Q: What does DFT-r2SCAN give for Nb₂HfN₃ in #123 (at 3 GPa)?
A: The density of states within about 0.4 eV of the Fermi level is 0.429 states/eV per atom.